| compound | space group | case | method | remark | result |
|---|---|---|---|---|---|
| tetragonal AgCuSb | P4/nmm | (001)-oriented surface, 12.6 Å thick layer | HSE | doubtful | density of states N(E) averaged over approximately E$_{F}$ ± 0.2 eV 0.390 states/eV per atom |
| orthorhombic La$_{3}$YSb$_{4}$ | Cmmm | neutral helium interstitial (He$_{i}$), 32-atom supercell | N12 | - | density of states N(E) averaged over approximately E$_{F}$ ± 0.4 eV 0.220 states/eV per atom |